When rhombohedral ordered Ga0.5Al0.5N (space group R3m, no. 160) is calculated with PBEsol, the polycrystalline shear modulus in the Voigt-Reuss-Hill approximation is 111.7 GPa, the VRH-averaged elastic modulus E is 281.4 GPa, the elastic modulus C11 is 383.0 GPa, the elastic modulus C12 is 119.8 GPa and the elastic modulus C13 is 84.62 GPa.
We ran PBE on HfTi3S8 (space group P-4m2) (on the lattice of HfZr3S8) and found that its calculated band gap is 0.23 eV.
We ran LDA on CaBe3O8 (space group R-3) and found that its calculated band gap is 1.94 eV.
When monoclinic NiAlF5 (space group C2/m, no. 12) (biaxially strained by -1.6% in the (001) plane) is calculated with PBEsol+U, the total magnetic moment per atom is 0.00 μB per atom.